Calculated properties

Mo cluster with 6 atoms on Ag(111), before reaction with the surface
functional: r²SCAN+rVV10
remark: this method missed its lab check; rests on an intact structure that is metastable against reacting with the surface; the program warned about an electronic state
energy of the heaped or upright form less the flat-lying form: -0.10 eV

an adlayer of CH3C on N-terminated ε-TaN(10-11), 1.12 nm² cell
functional: r²SCAN+rVV10//rev-vdW-DF2
remark: not checked against measurements; the surface itself rearranges; lies above a mixture of thinner and denser layers in rev-vdW-DF2
mean formation energy per adsorbate (8.0 per nm², against CH4(g) and H2(g)): 2.25 eV

single interstitial Tl atom in a-InGaZnO4, charge state +3, E_F at midgap, averaged over the lowest-energy site of each cell
functional: PBEsol on r²SCAN geometries
remark: not checked against measurements; a learned potential made the glass
solution energy (against bulk Tl): -0.83 eV
solution energy (against a free Tl atom): -3.21 eV

NiSi (nickel monosilicide) [Pnma, orthorhombic], freestanding 0.84 nm thick membrane with (001) surface orientation, made, 12 atomic layers, Si termination top and bottom, bulk-truncated d_12(Si–Ni) = 0.59 Å, ordered Cl adatoms (5.9 nm⁻²) on the top face only
functional: r2SCAN
remark: not checked against measurements
adsorption energy per Cl atom (against ½ Cl2, negative if bound, without zero-point energy): -2.45 eV

F–Ge pair (neutral atoms, isolated), lowest state identified, atoms colliding head-on, vs. initial relative kinetic energy
functional: scalar-relativistic CCSD(T)
remark: not checked against measurements
distance of closest approach (at 1000 eV): 0.4136 Å
distance of closest approach (at 3000 eV): 0.2695 Å

gaseous AlCl(NHMe), name: chloro(methylamido)aluminium
functional: ωB97X-D3(BJ)
zero-point energy: 1.528 eV
lowest harmonic wavenumber: 123 cm-1
highest harmonic wavenumber: 3621 cm-1

θ-aluminum(III) oxide [C2/m, monoclinic], oxygen–aluminum divacancy (V_O–V_Al), charge +1, spin 1, on the Al site with 4 O at a mean 1.77 Å and the O site with 3 Al at a mean 1.83 Å, about C1 symmetry, nucleus: O with 2 Al at 1.89 to 1.90 Å, with the most spin
functional: r²SCAN on HSE06 geometries
remark: in a test radical the isotropic part was over 25% off the all-electron value
isotropic ¹⁷O hyperfine coupling a: -50.6 MHz
axial ¹⁷O hyperfine coupling b (A∥ = a + 2b): -64.7 MHz

zinc-blende Si0.5Ge0.5 [F-43m, cubic], fluorine–vacancy defect pair (F_i–V_Ge), an ordered alloy, charge -2, spin 1/2, about Cs symmetry, nucleus: Ge with 3 Si at 2.39 to 2.45 Å, with the most spin, mean of 2 alike
functional: PBEsol on HSE06 geometries
remark: the isotropic part lacks core polarization
isotropic ⁷³Ge hyperfine coupling a: -152 MHz
axial ⁷³Ge hyperfine coupling b (A∥ = a + 2b): -6.15 MHz

C [Fd-3m], Os on C's site, net spin 0 μB at charge 0 and 1 μB at charge -1
functional: r2SCAN
remark: one charge would lose its carrier to a band; such values missed their lab check
relaxation energy (charge 0, from the geometry of charge -1): 0.27 eV
Huang Rhys factor (charge 0, from the geometry of charge -1): 9.3
effective phonon energy (charge 0, along the 0/-1 configuration coordinate): 29 meV
relaxation energy (charge -1, from the geometry of charge 0): 0.11 eV
Huang Rhys factor (charge -1, from the geometry of charge 0): 4.7
effective phonon energy (charge -1, along the 0/-1 configuration coordinate): 23 meV

the gas-phase dissociation Zr(MeCp)2Me⁺ → Zr(MeCp)2 + CH3⁺
functional: ωB97M-V//ωB97X-D3(BJ)
remark: not checked against measurements
dissociation energy at 0 K: 7.19 eV

dissociation of CFBrI into CFI and Br in the gas phase
functional: B2GP-PLYP-D3(BJ)//ωB97X-D3(BJ)
remark: not checked against measurements
bond dissociation energy at 0 K: 2.11 eV

amorphous Ga-Zn oxide (Ga:Zn = 2:1), Zn atom (bonded to 4 O; 3.23 Å from the defect) at an O vacancy holding one H (charge -1; as H on metal; the missing O was bonded to 2 Ga and 1 Zn; nearest metals Ga at 1.4 Å, Zn at 1.5 Å, Ga at 2.1 Å, Zn at 3.1 Å and Ga at 3.3 Å)
functional: HSE06 on r²SCAN geometries
remark: such values missed their lab check; a learned potential made the glass; metals trap two of the electrons, and in HSE06 such forms are almost never as stable as charge +1
quadrupole coupling C_Q of ⁶⁷Zn: 25.2 MHz

dissociation of adsorbed SiHOH into adsorbed SiOH and H on W(110)
functional: rev-vdW-DF2
Si-H distance in the transition state (breaking bond): 1.99 Å
magnitude of the transition state's imaginary frequency (rigid slab): 477 cm-1
net Bader charge on the adsorbate in the transition state: -0.41 e
zero-point correction to the forward barrier: -0.06 eV

H at an interstitial site in the Σ3(111)[1-10] symmetric tilt grain boundary of bcc Mo, coverage of 1 H per 0.17 nm² of grain boundary, strained in tension perpendicular to the boundary at 0 K without Poisson contraction, 30-site bicrystal supercell with a smallest lateral dimension of 4.5 Å and boundaries separated by 14 Å
functional: r2SCAN
remark: not checked against measurements
change in the ideal tensile strength from the clean boundary's: -13.8 %

the reaction Ti(C6H6)2(g) + Al(CH3)3(g) + 39/2 H2(g) → TiAl(s) + 15 CH4(g)
functional: r²SCAN+rVV10//rev-vdW-DF2
remark: this method missed its lab check, putting depositions too far uphill
electronic reaction energy: -17.41 eV
reaction free energy with each gas at 1 bar (200 °C): -11.09 eV
reaction free energy with each gas at 1 bar (300 °C): -10.41 eV
reaction free energy with each gas at 1 bar (400 °C): -9.65 eV

a-InGaZnO4 obtained at a quenching rate of 3 K ps⁻¹, O atom (bonded to 1 In, 1 Ga and 1 Zn; to 1 In, 1 Ga and 2 Zn without the defect; 2.71 Å from the defect) at an O vacancy (charge +2; the missing O was bonded to 1 In, 2 Ga and 1 Zn; nearest metals In at 2.2 Å, Zn at 2.4 Å, Ga at 2.5 Å, Ga at 2.8 Å and In at 3.1 Å)
functional: LAK on r²SCAN geometries
remark: such values missed their lab check; a learned potential made the glass
quadrupole coupling C_Q of ¹⁷O: 4.16 MHz

polar o-phase (Pca21) HfO2 (111) film with 5 layers of metal ions and vacuum on both sides, polar c axis, OH⁻ groups added to the positive face and H⁺ ions to the negative face, 1 of each per 45 Å² surface cell
functional: r²SCAN+rVV10
remark: not checked against measurements; sensitive to the arrangement of H; the k-mesh can miss a band edge
ionisation energy (polarization's positive face): 6.51 eV
ionisation energy (polarization's negative face): 6.02 eV
electron affinity (polarization's positive face): 2.06 eV
electron affinity (polarization's negative face): 1.57 eV
calculated band gap (counting any surface states): 4.5 eV

a-InGaZnO (In:Ga:Zn = 3:1:2), Ga atom (bonded to 4 O; 3.82 Å from the defect) at an O vacancy (charge 0; the missing O was bonded to 3 In; nearest metals In at 1.3 Å, In at 1.9 Å, In at 2.6 Å, In at 3.6 Å and Zn at 3.8 Å)
functional: LAK on r²SCAN geometries
remark: such values missed their lab check; a learned potential made the glass
quadrupole coupling C_Q of ⁷¹Ga: 13.0 MHz

gaseous As(OEt)⁺, doublet, cation of: ethoxoarsenic
functional: ωB97X-D3(BJ)
Hirshfeld charge on the As atom: 0.78 e
Hirshfeld charge on the ethoxo ligand: 0.22 e
Hirshfeld spin population on the As atom: 0.88
Hirshfeld spin population on the ethoxo ligand: 0.13

bare Ta(110), ordered monolayer of the thiol C4H10S (R-SH → RS* + ½ H2, R = butyl), 4.35 molecules per nm², 1 per cell
functional: rev-vdW-DF2
remark: this kind of calculation missed its lab check; such changes were mostly too negative
change in work function on coating: -2.43 eV

a-InGaZnO (In:Ga:Zn = 1:2:1), O atom (neighbours In at 2.05 Å (which has 5 O), In at 2.11 Å (5 O), In at 2.14 Å (4 O); 3.02 Å from the defect) at an O vacancy (charge 0; the missing O was bonded to 1 In and 2 Ga; nearest metals In at 1.6 Å, Ga at 1.7 Å, Ga at 2.9 Å, In at 3.1 Å and Zn at 3.4 Å), broadening = 1 eV, energy calibrated to expt. ZnO peak
functional: r²SCAN with a full core hole
remark: such values missed their lab check; a learned potential made the glass; includes a lasting rearrangement of the glass
onset of the O K-edge absorption (where the cross-section reaches 0.25 Mb): 530.92 eV
centroid of the O K-edge absorption (over 528 to 548 eV): 538.47 eV
peak energy of the O K-edge absorption (1st of 4 peaks): 532.1 eV
peak energy of the O K-edge absorption (2nd of 4 peaks): 534.1 eV
peak energy of the O K-edge absorption (3rd of 4 peaks): 538.0 eV
peak energy of the O K-edge absorption (4th of 4 peaks): 539.7 eV

NiSbSe [P213], r2SCAN structure
functional: r²SCAN + Boltzmann transport with a constant mean free path
remark: not checked against measurements
transverse orbital magnetoresistance Δρ/ρ (averaged over three axes, with field times mean free path at 100 T nm): 1.1 %
transverse orbital magnetoresistance Δρ/ρ (averaged over three axes, with field times mean free path at 1000 T nm): 50 %
longitudinal orbital magnetoresistance Δρ/ρ (averaged over three axes, with field times mean free path at 100 T nm): 0.76 %
longitudinal orbital magnetoresistance Δρ/ρ (averaged over three axes, with field times mean free path at 1000 T nm): 26 %

OsAl [Pm-3m, cubic], chlorine trapped by the osmium vacancy, Cl adjacent to 8 Al and 5 Os
functional: r2SCAN
Bader charge of Cl: -0.88 e
Bader volume of Cl: 17.3 Å³

second transition state in the aqueous cleavage of the Si-O bond of Si(OH)F2-OSiH3 (a cluster model of SiO2) by water (helped by F⁻), 3 further explicit waters, etchant at 1 mol/L, associative path; at this point: Si-O breaks and H transfer
functional: ωB97M-V/SMD//B3LYP-D4
Si-O Wiberg bond order (bond to the leaving group): 0.24
intrinsic atomic orbital charge on the central Si: 1.99 e
intrinsic atomic orbital charge on the leaving O: -0.89 e